{"formula": "ordered Ge0.5SiSn0.5C", "sg": "Imm2", "xc": "PET-OMAD-S (machine-learned potential)", "ΔEf [eV atom⁻¹]": 0.2}
{"formula": "RuCuAl4", "sg": "Cmmm", "xc": "DFT (LDA)", "ΔEf [eV atom⁻¹]": -0.4}
{"formula": "Ga5AlN6", "sg": "Pm", "xc": "DFT-PBEsol", "ΔEf [eV atom⁻¹]": -0.8}
{"formula": "ordered WSe0.5Te1.5", "sg": "P3m1", "xc": "rev-vdW-DF2", "ΔEf [eV atom⁻¹]": -0.1}
{"formula": "ordered Mg0.375Zn0.625Se", "sg": "Pm", "xc": "MACE-MPA-0 (machine-learned potential)", "ΔEf [eV atom⁻¹]": -0.9}
{"formula": "V8Co2O15F5", "sg": "Amm2", "xc": "PBE+U", "ΔEf [eV atom⁻¹]": -2.5}
{"formula": "GeSi11", "sg": "C2", "xc": "DFT-PBE", "ΔEf [eV atom⁻¹]": 0.0}
{"formula": "RuIrAg2Al5", "sg": "Pmm2", "xc": "PET-OMat-S (machine-learned potential)", "ΔEf [eV atom⁻¹]": 0.1}